First-principles data

| Crystal | Space group | Case | Method | Remark | Result |
|---|---|---|---|---|---|
| O vacancy in amorphous In–Ga–Zn–O with a cation ratio In:Ga:Zn of 3:1:1 | - | S2 (168-atom structural model) | r²SCAN + transition-state theory | a learned potential made the glass; not checked against measurements | log10 of the defect diffusion coefficient in cm²/s for charge state +2 at 100 °C -23.4; log10 of the defect diffusion coefficient in cm²/s for charge state +2 at 200 °C -18.8; log10 of the defect diffusion coefficient in cm²/s for charge state +2 at 300 °C -15.8; log10 of the defect diffusion coefficient in cm²/s for charge state +2 at 400 °C -13.7 |
| second transition state in the aqueous cleavage of the Si-Ge bond of Si(OSiH3)(GeH3)2-GeH3 (a cluster model of SiGe under its native oxide) by water | - | 3 further explicit waters, in pure water, direct path with no adduct; at this point: 2 H transfers | ωB97M-V/SMD//B3LYP-D4 | - | charge of the central Si in Knizia's intrinsic atomic orbital scheme 1.11 e; IAO atomic charge on the departing Ge atom -0.12 e |
| perovskite-structured SrTiO3 | - | (110)-oriented film under -0.5% biaxial strain, space group P1, pseudocubic setting with a ≤ b | PBEsol | the same calculation in PBEsol on the r2SCAN+rVV10 structure missed its lab check; its symmetry isn't settled | optical dielectric constant along the a axis 6.25; high-frequency dielectric constant along b 6.23; high-frequency dielectric constant along c 6.25 |
| PhSH adsorbed on bare Mo(110) | - | undissociated, 0.89 molecules/nm² | vdW-DF2 | at best metastable, as a reacted form is lower in r2SCAN+rVV10 | shortest C-Mo bond length between adsorbate and surface 2.33 Å |
| NiSi2 | - | A-type step on the (111) surface, fluorite-type, no reconstruction, one-trilayer-high step from the (113) vicinal surface, 5.5 Å wide terraces with full Si-Ni-Si termination, edge termination ranked third in stability by PBEsol at the midpoint of the chemical potential range, minimum coordination number 4 (on Ni), Si-deficient by 1 atom per period with respect to the crystal and its terraces, at the Ni site with coordination number 4 within 2.80 Å | PBEsol | - | displacement Δz from the ideal bulk site along the outward normal of the vicinal surface -0.24 Å; average bond length change relative to bulk -4.9 %; mean energy of the filled d states (EF set to zero) -2.33 eV |
| the aqueous cleavage of the Si-O bond of Si(OSiH3)2(OH)-OSiH3 (a cluster model of SiO2) by water (helped by NH4⁺) | - | 3 further explicit waters, etchant at 1 mol/L, associative path | ωB97M-V/SMD//B3LYP-D4 | this method missed its lab check; in ωB97M-V/SMD it lies below a neighboring minimum, so is no barrier from that side | ΔG‡(TS1) relative to separated reactants (Si–O formation + 2 H transfers, 25 °C) 87.4 kJ/mol; G(TS2) − G(separated reactants) for H transfer at 25 °C 80.9 kJ/mol; TS3 free energy vs. free reactants (Si-O bond rupture, 25 °C) 77.0 kJ/mol |
| bare W(110) | - | Cl atom (bonded to 3 W of the surface; one of 3 alike) of reacted Si2Cl6 (split into ClSi (on W), Cl2Si (on W) and 3 × Cl (on W)), coverage 0.88 per nm² | r²SCAN ΔSCF on r²SCAN+rVV10 geometries | not checked against measurements; other products may be lower | Cl 2p3/2 BE shift (after adding the work function of the surface without adsorbates, reference: Cl attached to Si in Si2Cl6 vapor) -1.94 eV; initial-state component of the Cl 2p3/2 binding energy shift with respect to Cl bound to Si in gaseous Si2Cl6, vacuum-referenced by adding the adsorbate-free surface's work function 1.13 eV; final-state relaxation contribution to the Cl 2p3/2 chemical shift from chlorine bonded to silicon in the free Si2Cl6 molecule, vacuum-referenced by adding the adsorbate-free surface's work function -3.07 eV |
| reaction Ru(EtCp)2* → Ru(cyclo[C(CHCH3)CHCHCHCH])(EtCp)* + H* on Ru(10-11) | - | - | optB88-vdW//rev-vdW-DF2 | this method puts whole depositions too far uphill | reaction energy for separately adsorbed reactants and products -2.77 eV |
| B3-type AlN with Sc at 29.2% cation-site occupancy | - | fully relaxed, single Al34Sc14N48 SQS | PBEsol | not checked against measurements | relative energy with respect to the wurtzite phase 100.0 meV per formula unit |
| polar orthorhombic (Pca21) Hf0.5Zr0.5O2 with Gd on 6.25% of the cation sites and Ta on 6.25% of the cation sites | - | stress-free, one quasi-random Hf14Zr14Gd2Ta2O64 cell, uniform polarization reversal through the tetragonal structure | PBEsol | not checked against measurements | energy difference between the reversed and initial states at fixed dopant positions -4.4 meV per formula unit; spontaneous polarization Ps (half the switched charge along c) 53.6 μC/cm² |
| Ruddlesden–Popper (RP) compound Sr4Ti3O10 | - | (001) film at -2% biaxial strain, space group Cmce | r²SCAN+rVV10 | not checked against measurements | average Sr–ligand bond length 2.674 Å; shortest bond distance involving strontium 2.494 Å; Sr effective coordination number 10.0; maximum strontium offset with respect to its site in the ideal structure 0.04 Å; average Ti–ligand bond length 1.936 Å; shortest bond distance involving titanium 1.911 Å |
| c-In2O3 | - | (F_{i} + Ga_{In}) complex, charge -1, on the In site with 6 O at 2.18 Å, atom: F with 4 In at 2.19 to 2.56 Å and 6 O at 2.44 to 2.62 Å, part of the defect | r²SCAN ΔSCF | such values missed their lab check, which had only other elements | F 1s XPS chemical shift vs. F on the O site (q = +1) -2.06 eV; initial-state F 1s binding-energy shift with respect to the F_O defect with charge +1 -2.23 eV; F 1s XPS shift due to final-state effects (referenced to fluorine substituting for oxygen in the +1 charge state) 0.17 eV |
| bare TiN(100) surface versus an amorphous SiO2 surface with 4.1 OH per nm² | - | initial uptake of (benzene)(1,3-cyclohexadiene)ruthenium after the inhibitor bis(dimethylamino)dimethylsilane (100 Pa; a layer with a one-molecule gap in each cell wherever it stays), p_precursor = 10 Pa | transition-state theory on r²SCAN+rVV10 (no better than guessing on published processes) | this method missed its lab check on sticking probabilities; first steps on ideal surfaces, not a film's selectivity; one patch of a glass that a learned potential made; the slab has a lower form; this approach missed its lab check on selectivity; uptake on SiO2 is rough; uptake on TiN(100) is rough | log10 of the uptake rate on TiN(100) over that on SiO2 at 150 °C 18.3; log10 of the uptake rate on TiN(100) over that on SiO2 at 250 °C 15.5 |
| gas-phase dissociative electron attachment e⁻ + AlH2(NEtMe2) → AlH2⁻ + NEtMe2 | - | - | ωB97M-V//ωB97X-D3(BJ) | not checked against measurements | 0 K thermochemical threshold energy 0.01 eV |
| GaN, layered hexagonal, buckling suppressed by constraint, B dopant on 8.33% of cation sites | - | epitaxially strained to the (0001) plane of the wurtzite phase at +3% biaxial strain, single Ga44B4N48 SQS | r²SCAN+rVV10 | - | average Bader charge of Ga 1.69 e; average Bader charge of B 2.26 e; average Bader charge of N -1.74 e |
| the gas-phase dissociation VO(OH)2⁻ → VO(OH) + OH⁻ | - | - | ωB97M-V//ωB97X-D3(BJ) | not checked against measurements; unsure, as CCSD(T) disagrees | dissociation energy at 0 K 4.22 eV |
| Al3Nb | I4/mmm | Al on Nb's site, D022 structure | r2SCAN | - | defect relaxation volume (108-site supercell) 2.7 Å3; Bader charge on the Al antisite 0.20 e |
| m-HfO2 | - | (V_{O} + Mg_{Hf}) complex, charge -1, spin 1/2, on the O site with 3 Hf at a mean 2.08 Å, about C1 symmetry, nucleus: O with 2 Hf at 1.98 to 2.07 Å and 1 Mg at 2.03 Å, 3.94 Å from the atom with the most spin | HSE06 | - | isotropic hyperfine interaction with the oxygen-17 nucleus -8.67 MHz; ¹⁷O anisotropic HFCC A_aniso (A∥ = A_iso + 2A_aniso) -1.10 MHz; CQ(¹⁷O) 0.59 MHz; EFG asymmetry (Vxx − Vyy)/Vzz 0.85; spin density integrated over the atom's Voronoi cell 0.020 electrons; s contribution to the site's PAW-sphere spin magnetisation 0.001 electrons |
| melt-quenched amorphous InGaZnO4 (quench rate 270 K/ps) | - | Zn atom (bonded to 4 O; 3.91 Å from the defect) at an O vacancy (charge +2; the missing O was bonded to 1 In and 2 Ga; nearest metals Ga at 1.6 Å, Ga at 2.1 Å, In at 2.3 Å, In at 3.3 Å and Zn at 3.6 Å) | r2SCAN | not checked against measurements; a learned potential made the glass; includes a lasting rearrangement of the glass; without the cell's charged background, about 0.2 eV higher per unit of positive charge; with the core hole its sign may differ | Zn 1s XPS binding energy shift (initial-state approximation) referenced to the mean of all Zn sites in the defect-free film -0.27 eV; initial-state chemical shift of the Zn 1s XPS binding energy from the same atom's defect-free value -0.11 eV |
| dissociation of adsorbed SiBr3 into SiBr2* and Br* on Si-terminated TaSi2(10-12) | - | - | r²SCAN+rVV10//rev-vdW-DF2 | the same calculation in rev-vdW-DF2 missed its lab check | forward activation barrier from the adsorbed reactant 0.17 eV |
| gas-phase dissociative ionization e⁻ + Zr(CH2tBu)Cl3 → ZrCl3⁺ + CH2tBu + 2 e⁻ | - | - | B2GP-PLYP-D3(BJ)//ωB97X-D3(BJ) | not checked against measurements | 0 K thermochemical threshold energy 10.79 eV |
| clean (111) surface of iridium | - | C atom (bonded to 3 H and N; one of 2 alike) of intact adsorbed SiMe3(NMe2), θ = 0.98 nm⁻² | r²SCAN on r²SCAN+rVV10 geometries | - | ground-state partial charge on C from Bader analysis 0.23 e; final-state Bader charge of C, including the core-hole charge -0.81 e; extra electrons in the adsorbate's Bader volumes with the core hole relative to the ground state (overestimate of charge transfer) 0.41 |
| dissociative ionization of gas-phase CF3CF2CH3 by electron impact to give CH3CFCF3⁺ + F + 2e⁻ | - | parent molecule: 1,1,1,2,2-pentafluoropropane | B2GP-PLYP-D3(BJ)//ωB97X-D3(BJ) | this method's mean absolute error is over its lab check's limit | 0 K thermochemical threshold energy 13.53 eV |
| dissociative ionization of gas-phase TeOBr2 by electron impact to give TeBr2⁺ + O + 2e⁻ | - | - | ωB97M-V//ωB97X-D3(BJ) | not checked against measurements | 0 K thermochemical threshold energy 11.97 eV |